DFT results

gas-phase dissociation CF3CH2CHF2⁻ (rearranged) → CF3CH2CHF + F⁻, parent molecule: 1,1,1,3,3-pentafluoropropane | ωB97M-V//ωB97X-D3(BJ) (remark: not checked against measurements; the ion is at best metastable) | ΔE of dissociation at 0 K: 1.35 eV
the gas-phase dissociation ZrMeF3⁻ → ZrF3⁻ + CH3 | ωB97M-V//ωB97X-D3(BJ) (remark: not checked against measurements) | ΔE of dissociation at 0 K: 2.51 eV
gas-phase dissociation TiCp(OMe)2⁻ → Ti(OMe)2 + Cp⁻ | ωB97M-V//ωB97X-D3(BJ) (remark: not checked against measurements; a ground state's spin is unsure; more diffuse functions might bind the anion more; the ion is at best metastable) | ΔE of dissociation at 0 K: 2.21 eV
AlH2(NCO)⁺ → NCO⁺ + AlH2 (gas phase) | ωB97M-V//ωB97X-D3(BJ) (remark: not checked against measurements) | ΔE of dissociation at 0 K: 6.52 eV